Within MS1, In₄Ag₄Se₃S₅ (space group P1, triclinic) (remark: doubtful: it includes the strain energy of another functional's geometry) is found to have a mixing enthalpy with respect to Pna21 AgInS₂ and Pna21 AgInSe₂ of 4.100 meV/atom.